Computed values

Q: What does r2SCAN give for an electron trapped by its own lattice distortion in SrLaGaO4 (strontium lanthanum gallate) in I4mm, tetragonal (remark: no self-trapped carrier was found)?
A: The polaron binding energy is 0.00 eV.

Q: What does r2SCAN give for a small hole polaron in AgGeSbO5 in C2/c, monoclinic?
A: The polaron binding energy is 0.65 eV, the energy level above the valence band maximum is 1.42 eV, the structural distortion energy ΔE_dist is 0.77 eV and the activation energy for hopping is 0.26 eV.

Task: estimate the r2SCAN result for an electron trapped by its own lattice distortion in layered hexagonal MgMoN2 (remark: no self-trapped carrier was found).
Answer: polaron binding energy 0.00 eV

Q: What does r2SCAN give for a self-trapped hole in Cu2MgSiS4 in I-42m (remark: no self-trapped carrier was found)?
A: The polaron binding energy is 0.00 eV.

Task: estimate the r2SCAN result for a small hole polaron in KSc2F7 in Cmmm, orthorhombic.
Answer: polaron binding energy 1.97 eV, energy level above the valence band maximum 4.61 eV and structural distortion energy ΔE_dist 2.64 eV

Q: What does r²SCAN+rVV10 give for a small hole polaron in Sr3TeS2 in Immm, orthorhombic (remark: no self-trapped carrier was found)?
A: The polaron binding energy is 0.00 eV.

Q: What does r²SCAN+rVV10 give for a self-trapped hole in Zr3Sn2Se8 in C2/m (remark: no self-trapped carrier was found)?
A: The polaron binding energy is 0.00 eV.

Q: What does r2SCAN give for an electron trapped by its own lattice distortion in orthorhombic arsenic pentoxide (remark: no self-trapped carrier was found)?
A: The polaron binding energy is 0.00 eV.

Task: estimate the r2SCAN result for a small hole polaron in IrSbP in P2_1/c, monoclinic (remark: no self-trapped carrier was found).
Answer: polaron binding energy 0.00 eV

Task: estimate the r²SCAN+rVV10 result for an electron trapped by its own lattice distortion in AgCuAl2Te4 in I-42m, tetragonal (remark: no self-trapped carrier was found).
Answer: polaron binding energy 0.00 eV

Task: estimate the r2SCAN result for a small hole polaron in Y2(CO3)3 (yttrium carbonate) in I2_13, cubic.
Answer: polaron binding energy 1.45 eV, energy level above the valence band maximum 3.47 eV, structural distortion energy ΔE_dist 2.02 eV and activation energy for hopping 0.47 eV

Task: estimate the r2SCAN result for a small hole polaron in Dy3CuGeSe7 in P6_3, hexagonal (remark: no self-trapped carrier was found).
Answer: polaron binding energy 0.00 eV